First-principles data

Zr4CSb2P (P-3m1) was studied in PBEsol, where its formation energy from the elements equals -1.00 eV atom⁻¹.
Within optPBE-vdW, CaInAlCl4F2 (C2) (remark: doubtful) is found to have a harmonic average of the effective mass of holes over crystal directions of 1.953 mₑ.
Within PBEsol, NaIrF6 (R-3) (+1.5% uniaxial strain along [1-100]) is found to have a frequency of the lowest Γ-point optical mode (negative values denote imaginary frequencies) of 46.36 cm-1.
Sr2Cd2In6O12Te (Fmm2) was studied in SevenNet-0 (machine-learned potential) (remark: doubtful: the cell and its end members may not have kept one structure), where its mixing energy relative to Sr4In6O12Te and Cd4In6O12Te in the I-43m structure equals -1.660 meV/atom.
Sr4SbTe2Cl (I4/mmm) was studied in HSE06, where its cell length a equals 6.596 Å, its cell length c equals 13.39 Å, its mass density equals 4.350 g/cc and its average nearest-neighbor distance equals 3.272 Å.
Within PET-MAD-S 1.6+D3(BJ) (machine-learned potential), MgZrTeO6 (P312) (+2% equibiaxial strain in (11-20)) is found to have a frequency of the lowest Γ-point optical mode (negative values denote imaginary frequencies) of 66.58 cm-1.
Within PET-OMat-S (machine-learned potential), wurtzite BAs (P63mc) (+1% biaxial strain in the (10-10) plane) is found to have an E_strain of 2.774 meV/atom and an average of the two in-plane principal stresses (tension taken as positive) of 3.139 GPa.
Within HSE06, Ca4TaNbP6 (C2) is found to have a theoretical bandgap of 0.00 eV.